{"formula": "Mg₁₀TlGa", "sg": "C2, no. 5", "xc": "PBE+D3", "DOS near EF (about ±0.4 eV) [states/eV per atom]": 0.395}
{"formula": "rhombohedral antimony", "sg": "R3̄m, no. 166", "xc": "SCAN", "remark": "doubtful", "DOS near EF (about ±0.4 eV) [states/eV per atom]": 0.219}
{"formula": "NiAs-type CrTe", "sg": "P63/mmc", "case": "spins ferromagnetic", "xc": "PW91", "DOS near EF (about ±0.4 eV) [states/eV per atom]": 0.647, "electron spin polarization in an energy window around EF [%]": 35.08, "largest local magnetic moment (spin contribution) [μ_B]": 3.183, "experiment": "CrTe (NiAs type, P63/mmc): ordered moment = 2.45 μB (for Cr)"}
{"formula": "Al₂NAs", "sg": "P3m1, no. 156", "case": "in the Al₂NP lattice", "xc": "PBE+D3(BJ)", "DOS near EF (about ±0.4 eV) [states/eV per atom]": 0.253}
{"formula": "MoReS₃Se", "sg": "P6̄m2, no. 187", "case": "ε_biax = +3% in the (0001) plane, all other strains zero", "xc": "PBE+D3(BJ)", "DOS near EF (about ±0.4 eV) [states/eV per atom]": 0.504, "E_strained − E_unstrained [meV per atom]": 19.17, "average in-plane stress (σxx + σyy)/2 (tensile > 0) [GPa]": 4.991}
{"formula": "CrCoSn₂", "sg": "P2/m, no. 10", "xc": "DFT-LDA", "DOS near EF (about ±0.4 eV) [states/eV per atom]": 0.955, "electron spin polarization in an energy window around EF [%]": -4.08, "largest local magnetic moment (spin contribution) [μ_B]": 2.260}
{"formula": "La₂MgIn₉", "sg": "P3̄m1, no. 164", "case": "ε_biax = +3% in the (0001) plane, all other strains zero", "xc": "r2SCAN+rVV10", "DOS near EF (about ±0.4 eV) [states/eV per atom]": 0.510}
{"formula": "Ti2NbAlC2", "sg": "P3m1", "case": "at 6 GPa", "xc": "DFT (PBE)", "DOS near EF (about ±0.4 eV) [states/eV per atom]": 0.323}